Simulation summary

According to HSE06, HfMoGa (I4mm) has a mean density of states in a window of roughly ±0.2 eV centred on E<sub>F</sub> of 0.698 states/eV per atom, a Fermi velocity averaged over the Fermi surface of 2.904 10⁵ m/s, a G<sub>VRH</sub> of 76.37 GPa, a polycrystalline Young's modulus (Hill) of 198.1 GPa, an elastic stiffness coefficient c<sub>11</sub> of 257.2 GPa and an elastic stiffness coefficient c<sub>12</sub> of 134.6 GPa.
According to optPBE-vdW, Cu2PdZn3 (P4/mmm) has a mean density of states in a window of roughly ±0.2 eV centred on E<sub>F</sub> of 0.308 states/eV per atom.
According to HSE06, Ti<sub>6</sub>InSn (P-6m2) has a mean density of states in a window of roughly ±0.2 eV centred on E<sub>F</sub> of 0.521 states/eV per atom.
According to r2SCAN, SrCr<sub>2</sub>C<sub>2</sub> (I4/mmm) ((001) in-plane biaxial strain of +1%) has a mean density of states in a window of roughly ±0.2 eV centred on E<sub>F</sub> of 0.390 states/eV per atom, a near-E<sub>F</sub> spin polarization of 19.54 %, a maximum atom-resolved spin moment of 1.879 Bohr magnetons, a strain energy E<sub>s</sub> of 1.228 meV/atom and a mean in-plane stress (negative in compression) of 1.804 GPa.
According to LDA, YTiRu<sub>2</sub> (P4/mmm) has a mean density of states in a window of roughly ±0.2 eV centred on E<sub>F</sub> of 0.503 states/eV per atom and a Fermi velocity averaged over the Fermi surface of 5.711 10⁵ m/s.
According to WC, RhCu<sub>2</sub>Al (F-43m) has a mean density of states in a window of roughly ±0.2 eV centred on E<sub>F</sub> of 0.425 states/eV per atom and a Fermi velocity averaged over the Fermi surface of 6.669 10⁵ m/s.
According to r2SCAN, BaGa2 (I41/amd) has a mean density of states in a window of roughly ±0.2 eV centred on E<sub>F</sub> of 0.990 states/eV per atom, an orientation-averaged ρλ product of 21.58 10⁻¹⁶ Ω m², a basal-plane ρλ of 18.39 10⁻¹⁶ Ω m² and a (ρλ)_c of 33.05 10⁻¹⁶ Ω m².
At the LDA level, MgTiCuPt (F-43m) shows a mean density of states in a window of roughly ±0.2 eV centred on E<sub>F</sub> of 0.811 states/eV per atom and a Fermi velocity averaged over the Fermi surface of 3.103 10⁵ m/s.
At the HSE06 level, ZrV<sub>2</sub>C<sub>2</sub> (Immm) (in the ZrTa<sub>2</sub>C<sub>2</sub> lattice) shows a mean density of states in a window of roughly ±0.2 eV centred on E<sub>F</sub> of 0.286 states/eV per atom.
At the HISS level, ordered Ru<sub>2</sub>Ge<sub>0.5</sub>Si<sub>0.5</sub> (P4/mmm) shows a mean density of states in a window of roughly ±0.2 eV centred on E<sub>F</sub> of 0.802 states/eV per atom.
According to PBEsol, SrNiSi (P4/nmm) ((001) in-plane biaxial strain of +0.5%) has a mean density of states in a window of roughly ±0.2 eV centred on E<sub>F</sub> of 0.615 states/eV per atom, a strain energy E<sub>s</sub> of 0.409 meV/atom and a mean in-plane stress (negative in compression) of 0.395 GPa.
According to r2SCAN+rVV10, HfVPtS<sub>6</sub> (P3m1) (in the HfNbPtS<sub>6</sub> lattice) has a mean density of states in a window of roughly ±0.2 eV centred on E<sub>F</sub> of 0.266 states/eV per atom, a near-E<sub>F</sub> spin polarization of 80.62 % and a maximum atom-resolved spin moment of 1.312 Bohr magnetons.
At the PBEsol level, Au<sub>2</sub>Te<sub>2</sub>S (C2/m) shows a mean density of states in a window of roughly ±0.2 eV centred on E<sub>F</sub> of 0.265 states/eV per atom, a G<sub>VRH</sub> of 7.25 GPa, a polycrystalline Young's modulus (Hill) of 19.71 GPa, a VRH Poisson's ratio of 0.359, a polycrystalline longitudinal sound velocity of 1.939 km s⁻¹ and an isotropic aggregate V<sub>S</sub> of 0.909 km s⁻¹.
At the optB86b-vdW level, TaNb<sub>3</sub>AsBi<sub>3</sub> (Pmm2) (+2.4% strain along [010], no Poisson relaxation) shows a mean density of states in a window of roughly ±0.2 eV centred on E<sub>F</sub> of 0.320 states/eV per atom.
According to HSE06, CaGa3Al (I4mm) (at 8 GPa) has a mean density of states in a window of roughly ±0.2 eV centred on E<sub>F</sub> of 0.151 states/eV per atom.
According to vdW-DF3-opt2, Au (gold) (Fm-3m) (+3% axial strain in the [110] direction) has a mean density of states in a window of roughly ±0.2 eV centred on E<sub>F</sub> of 0.285 states/eV per atom, a Fermi velocity averaged over the Fermi surface of 13.48 10⁵ m/s and a uniaxial stress σ (positive in tension) of 2.096 GPa.
At the r2SCAN level, InGa<sub>3</sub>N<sub>3</sub>Sb (P3m1) shows a mean density of states in a window of roughly ±0.2 eV centred on E<sub>F</sub> of 0.135 states/eV per atom.
At the SOGGA level, SnNb<sub>3</sub>C<sub>2</sub>Ge<sub>2</sub> (Pmm2) shows a mean density of states in a window of roughly ±0.2 eV centred on E<sub>F</sub> of 0.609 states/eV per atom.
According to r2SCAN, MgSn2Bi2 (Cmc21) (remark: doubtful: it relaxed to a cell whose proportions differ from the given one's by over 8%) has a mean density of states in a window of roughly ±0.2 eV centred on E<sub>F</sub> of 0.321 states/eV per atom.
At the HISS level, Y<sub>2</sub>Co<sub>2</sub>In (Immm) (remark: doubtful: the cell isn't fully relaxed) shows a mean density of states in a window of roughly ±0.2 eV centred on E<sub>F</sub> of 0.388 states/eV per atom, a near-E<sub>F</sub> spin polarization of -21.61 % and a maximum atom-resolved spin moment of 1.805 Bohr magnetons.
At the r2SCAN+SOC level, ScCuIn (P6<sub>3</sub>/mmc) shows a mean density of states in a window of roughly ±0.2 eV centred on E<sub>F</sub> of 0.693 states/eV per atom.
At the rev-vdW-DF2 level, W<sub>2</sub>N (ditungsten nitride) (Pnnm) shows a mean density of states in a window of roughly ±0.2 eV centred on E<sub>F</sub> of 0.561 states/eV per atom.
At the PBEsol+SOC level, Ta<sub>3</sub>Cu (P4/mmm) shows a mean density of states in a window of roughly ±0.2 eV centred on E<sub>F</sub> of 0.981 states/eV per atom.
At the r2SCAN level, Sc<sub>5</sub>N<sub>4</sub> (R-3m) shows a mean density of states in a window of roughly ±0.2 eV centred on E<sub>F</sub> of 0.324 states/eV per atom.
According to r2SCAN, TiN (titanium nitride) (Pm-3m) has a mean density of states in a window of roughly ±0.2 eV centred on E<sub>F</sub> of 0.823 states/eV per atom, a G<sub>VRH</sub> of 88.51 GPa, a polycrystalline Young's modulus (Hill) of 234.2 GPa, an elastic stiffness coefficient c<sub>11</sub> of 400.1 GPa, an elastic stiffness coefficient c<sub>12</sub> of 131.3 GPa and an elastic stiffness coefficient c<sub>44</sub> of 66.52 GPa. In the lab, TiN (Fm-3m) shows a shear modulus of 176.2 GPa and a Young's modulus of 450 GPa (298 K).
At the vdW-DF-cx level, YZrIr2Al (I-4m2) (-1.2% uniaxial strain along [001]) shows a mean density of states in a window of roughly ±0.2 eV centred on E<sub>F</sub> of 0.753 states/eV per atom, a strain energy E<sub>s</sub> of 1.190 meV/atom and a uniaxial stress σ (positive in tension) of -1.736 GPa.
According to LDA, CaAu<sub>2</sub>Sn<sub>2</sub> (P2<sub>1</sub>/m) (in the BaAu<sub>2</sub>Sn<sub>2</sub> lattice) has a mean density of states in a window of roughly ±0.2 eV centred on E<sub>F</sub> of 0.470 states/eV per atom.
At the WC level, NbNi<sub>3</sub> (Pm-3n) shows a mean density of states in a window of roughly ±0.2 eV centred on E<sub>F</sub> of 0.938 states/eV per atom.
At the r2SCAN+rVV10 level, V<sub>2</sub>W<sub>3</sub>CN<sub>4</sub> (P3m1) shows a mean density of states in a window of roughly ±0.2 eV centred on E<sub>F</sub> of 0.391 states/eV per atom.
According to AM05, RuRh (Pmmn) has a mean density of states in a window of roughly ±0.2 eV centred on E<sub>F</sub> of 1.014 states/eV per atom and a Fermi velocity averaged over the Fermi surface of 4.989 10⁵ m/s.
According to HSE06, HfSi<sub>2</sub> (hafnium disilicide) (P6<sub>2</sub>22) (in the VSi<sub>2</sub> lattice) has a mean density of states in a window of roughly ±0.2 eV centred on E<sub>F</sub> of 0.247 states/eV per atom.
According to PBEsol, ordered In<sub>0.5</sub>Al<sub>1.5</sub>NAs (P3m1) ((11-20) in-plane biaxial strain of +1%) has a mean density of states in a window of roughly ±0.2 eV centred on E<sub>F</sub> of 0.097 states/eV per atom, a strain energy E<sub>s</sub> of 1.852 meV/atom and a mean in-plane stress (negative in compression) of 1.609 GPa.